When monoclinic Li₆CaThN₄ in P2/m is calculated with DFT (r2SCAN), the volume is 10.6 Å³ per atom.
When orthorhombic CuAlTe₂ in Pmc2₁ is calculated with r²SCAN+D4, the volume is 27.1 Å³ per atom.
We ran DFT (r2SCAN) on Ba2BiAlO6 in Fm-3m and found that its volume is 13.4 Å³ per atom.
We ran r²SCAN+rVV10 on tetragonal Y₂BiO₂ in I4/mmm and found that its volume is 19.9 Å³ per atom.
When monoclinic La₂Ni₂Zn in C2/c is calculated with DFT (r2SCAN), the volume is 20.4 Å³ per atom.
We ran DFT (r2SCAN) on Pr2InGaO6 in R-3 and found that its volume is 12.8 Å³ per atom.
We ran DFT (r2SCAN) on monoclinic U₂SiSb in C2/m and found that its volume is 26.6 Å³ per atom.
We ran DFT (r2SCAN) on orthorhombic Ba₂AgAu in Amm2 and found that its volume is 34.9 Å³ per atom.